IrF* dissociation to Ir* and F* on Ir(211) at a preadsorbed B coverage of 16.4 nm⁻², 1.09 nm² cell / rev-vdW-DF2 (remark: the saddle has no imaginary mode on a rigid slab; the surface itself rearranges) / Ir-F distance in the transition state (breaking bond): 2.45 Å / net Bader charge on the adsorbate in the transition state: -1.22 e / zero-point correction to the forward barrier: 0.01 eV